Formula  System  Functional  Remark  Result
C on O's site with added H near the interface of amorphous Al2O3 on amorphous InGaZnO4  3.5 Å into the amorphous InGaZnO4 from interface 2  HSE06  one site in one model; a metastable level; includes a wider rearrangement of the stack; an unsure charge correction; this method missed its lab check  thermodynamic transition level ε(+4/+3) relative to the valence band maximum of amorphous InGaZnO4 1.42 eV
aqueous reaction HF + [SiF3(OAl(OH)3)]⁻ → SiF4 + [Al(OH)4]⁻  undissociated species, c = 1 mol/L, pure H2O as implicit solvent only  LC-ωPBE-D3(BJ)/SMD//B3LYP-D4  checked against only a few measurements; the continuum hydrates HF too weakly; continuum solvation is poor at so high a charge  Gibbs free energy change for the reaction at 25 °C 33.4 kJ mol⁻¹
bilayer of MoSiGeN4 (N-Si-N-Mo-N-Ge-N from the bottom) on MoSiGeN4 (N-Ge-N-Mo-N-Si-N from the bottom) midway between AbBcBbA BaAcAaB and AbBcBbA CbBaBbC stacking  stacking sequence read from the bottom up, capital letters denote anions  r2SCAN+rVV10  not checked against measurements  ΔE relative to AbBcBbA BaAcAaB stacking 40.76 meV per unit cell; interlayer gap Δz between the interfacial atomic planes 3.102 angstrom
β-ZrF4(100) carrying one extra ZrF4 formula unit  reaction Zr(NMe2)4* → Zr(NMe2)4(g) at the added Zr atom (originally bonded to 6 F), 1.54 nm² supercell  RPBE//r2SCAN+rVV10  not checked against measurements; a state may be metastable  desorption energy (E_des) of the etch product -0.52 eV
amorphous oxide with a metal composition of In:Ga:Zn = 1:3:6  O atom (neighbours Ga at 1.90 Å (which has 4 O), Zn at 1.97 Å (4 O), Zn at 1.98 Å (4 O), Zn at 2.06 Å (3 O); 2.71 Å from the defect) at an O vacancy holding one H (charge +1; as H on metal; the missing O was bonded to 4 Zn; nearest metals Zn at 2.0 Å, Zn at 2.0 Å, Zn at 2.9 Å, Zn at 2.9 Å and Zn at 3.3 Å)  r2SCAN  such values missed their lab check; a learned potential made the glass  electric quadrupole coupling constant C_Q of the O-17 nucleus -2.75 MHz; asymmetry parameter of the nuclear quadrupole interaction 0.75
amorphous form of In2O3  O atom (bonded to 4 In; to 3 In without the defect; 2.81 Å from the defect) at two interstitial H from a split H2 (charge 0; as one H on metal and a hydroxyl; the metals nearest to either H are In at 1.7 Å, In at 2.7 Å, In at 2.8 Å, In at 2.9 Å and In at 3.2 Å)  r2SCAN  not checked against measurements; a learned potential made the glass; includes a lasting rearrangement of the glass; with the core hole its sign may differ  initial-state O 1s binding energy relative to the average for oxygen in the defect-free film -0.04 eV; change in the atom's initial-state O 1s binding energy on introducing the defect 0.07 eV
amorphous InGa3Zn2O8 with an amorphous HfO2 overlayer  O atom (bonded to 1 N at 1.29 Å and 1 In at 2.11 Å with an angle of 114°; bonded to the added N; 0.5 Å into the amorphous InGa3Zn2O8 from the interface) at an O vacancy with added N (charge +4; spin moment 1 μB; at the interface) in a stack  HSE06 ΔSCF  atoms' shifts narrowly missed their lab check; one small model of the interface; the mean of any spin-split line; includes a wider rearrangement of the stack; atoms move off their sites  EB − ⟨EB⟩ for O 1s (average taken inside the amorphous InGa3Zn2O8 without the defect) 2.03 eV
shorted capacitor of polar (Pca21) Hf0.5Zr0.5O2 (001) on Ti-ended TiN(111) and under Nb-ended NbN(111)  8 cation planes thick, ordered alloy, rock-salt TiN and rock-salt NbN strained to fit the film, abrupt single-domain model, polarization counted from cubic fluorite, polarized away from the top interface  r2SCAN+rVV10  not checked against measurements; an electrode reconstructed; the film became distorted at an interface  E⊥ in the film (normal to the film plane, negative if opposing P) -3.5 MV/cm